First-principles data

DD-RSH-CAM predicts that the point defect Ca_Zr in ordered PbZr₀.₅Ti₀.₅O₃ (space group R3m) (remark: this charge state isn't settled) has a Ca–O nearest-neighbour bond length for charge +2 of 2.21 Å, a distance of the Ca atom from the lattice site, charge +2 of 0.09 Å, a Ca–O nearest-neighbour bond length for charge +1 of 2.15 Å, a distance of the Ca atom from the lattice site, charge +1 of 0.19 Å, a Ca–O nearest-neighbour bond length for charge -2 of 2.18 Å and a distance of the Ca atom from the lattice site, charge -2 of 0.08 Å.